Sn5Se5S [C2/m], (100) surface, 18.3 Å film
functional: DFT (LDA)
remark: doubtful: it includes the strain energy of another functional's geometry
surface energy γ: 0.73 J/m2

GaB2P3 [Imm2], (100) surface, 5.1 Å film
functional: HISS
EA: 5.54 eV

Ni2AgAl3 [P4/mmm], (110) surface, 8.1 Å film
functional: DFT (LDA)
remark: doubtful: it includes the strain energy of another functional's geometry
surface energy γ: 1.78 J/m2

Y2Ga3ScN6 [C2]
functional: GLLB-SC
electron effective mass: 0.24 m0

yttrium cobalt nickel germanide Y₂CoNi₄Ge₃ [#115], As incorporated on the Ge sublattice (AsGe) (5-fold site), 1/9 substitution
functional: DFT-r2SCAN
electronic density of states near the Fermi level (within about 0.4 eV): 0.625 states/eV per atom
spin polarization ratio near the Fermi energy: -16.18 %
largest atomic spin magnetic moment: 1.985 Bohr magnetons

Ni7Zn3 [C2/m], Al substituting for Ni (site 2 of 4), 14.3% Al
functional: WC
electronic density of states near the Fermi level (within about 0.4 eV): 0.872 states/eV per atom
total spin moment ms of the cell: 0.000 Bohr magnetons
largest atomic spin magnetic moment: 0.000 Bohr magnetons

zirconium nitride Zr₂N [#141], (0 0 1) surface plane, slab thickness = 11.9 Å
functional: PET-OMat-S (machine-learned potential)
surface energy γ: 1.59 J/m2

titanium(II) sulfide [#194], F incorporated on the S sublattice (FS), 1/18 substitution
functional: DFT-PBEsol
electronic density of states near the Fermi level (within about 0.4 eV): 0.624 states/eV per atom